Computed values

## amorphous TiO2, reaction Ti-O + H2O → Ti-OH + H-O of one molecule with one Ti-O bond, at one 1.77 Å bond picked as typical, with the attacked Ti bonded to 6 O, and the leaving O to 2 Ti at an angle of 155° to the bond, at the transition state
r2SCAN+rVV10 results
remark: a learned potential made the glass; other bonds change too; the attacked bond doesn't fully break
Bader charge of the attacked Ti: 2.32 e
Bader charge of the leaving O: -1.25 e
Bader charge of the molecule's O: -1.24 e
Bader charge of the transferred H: 0.65 e